Calculated properties

gaseous IrCp(CO)(NMe3), name: carbonyl(cyclopentadienyl)(trimethylamine)iridium by ωB97X-D3(BJ) => zero-point energy correction 5.942 eV
gaseous TaCl(NH2)⁺, triplet, cation of: amidochlorotantalum by ωB97X-D3(BJ) (remark: a ground state's spin is unsure) => zero-point energy correction 0.709 eV, min. harmonic vib. freq. 110 cm⁻¹, maximum harmonic vibrational wavenumber 3581 cm⁻¹
gaseous CH2FCH=CH2⁻, doublet, in loosely held pieces, anion of: 3-fluoropropene by ωB97X-D3(BJ) (remark: the ion is at best metastable) => zero-point energy correction 1.817 eV
gaseous HfFCl, name: chlorofluorohafnium by ωB97X-D3(BJ) => zero-point energy correction 0.068 eV
gaseous BClI2⁺, doublet, rearranged, cation of: chlorodiiodoborane by ωB97X-D3(BJ) => zero-point energy correction 0.161 eV
gaseous AlH3(CO)⁺, doublet, in loosely held pieces, cation of: carbonyltrihydridoaluminium by ωB97X-D3(BJ) => zero-point energy correction 0.752 eV, min. harmonic vib. freq. 186 cm⁻¹, maximum harmonic vibrational wavenumber 4110 cm⁻¹
gaseous AlF3(C2H4)⁺, doublet, in loosely held pieces, cation of: (ethylene)trifluoroaluminium by ωB97X-D3(BJ) => zero-point energy correction 1.620 eV
gaseous AuBr⁻, doublet, anion of: gold monobromide by ωB97X-D3(BJ) => zero-point energy correction 0.011 eV, harmonic frequency ω_e 172 cm⁻¹
gaseous Nb(NtBu)H, name: (tert-butylimido)hydridoniobium by ωB97X-D3(BJ) => zero-point energy correction 3.593 eV
gaseous Hf(OiPr)2, name: diisopropoxohafnium by ωB97X-D3(BJ) => zero-point energy correction 5.359 eV
gaseous SrCp2, name: bis(cyclopentadienyl)strontium by ωB97X-D3(BJ) => zero-point energy correction 4.536 eV
gaseous Hf(OMe)3, name: trimethoxohafnium by ωB97X-D3(BJ) => zero-point energy correction 3.384 eV
gaseous ZrCl3(NC4H8)⁺, doublet, cation of: trichloro(pyrrolidino)zirconium by ωB97X-D3(BJ) => zero-point energy correction 3.319 eV
gaseous Mg(allyl)⁺, singlet, cation of: (allyl)magnesium by ωB97X-D3(BJ) => zero-point energy correction 1.874 eV
gaseous FeF(CO)3, name: tricarbonylfluoroiron by ωB97X-D3(BJ) (remark: a ground state's spin is unsure) => zero-point energy correction 0.658 eV, min. harmonic vib. freq. 55 cm⁻¹, maximum harmonic vibrational wavenumber 2236 cm⁻¹
gaseous PCl2, name: phosphorus dichloride by ωB97X-D3(BJ) => zero-point energy correction 0.081 eV
gaseous WCl6, name: tungsten hexachloride by ωB97X-D3(BJ) => zero-point energy correction 0.226 eV, min. harmonic vib. freq. 79 cm⁻¹, maximum harmonic vibrational wavenumber 438 cm⁻¹
gaseous Hf(OMe), name: methoxohafnium by ωB97X-D3(BJ) => zero-point energy correction 1.124 eV, min. harmonic vib. freq. 112 cm⁻¹, maximum harmonic vibrational wavenumber 3126 cm⁻¹
gaseous GaHI⁺, singlet, cation of: hydridoiodogallium by ωB97X-D3(BJ) => zero-point energy correction 0.210 eV